Calculations on SrNb₂O₃(PO₄)₂ (R3̄m) with r2SCAN + spin-orbit coupling yield an E_g (r2SCAN+SOC) of 2.36 eV.

With DFT (r2SCAN), we obtain for TiCo2Ni6 (C2/m) an absolute value of eQV_zz/h at the cobalt nucleus of 25.8 MHz and a highest nuclear quadrupole resonance frequency of cobalt of 5.35 MHz.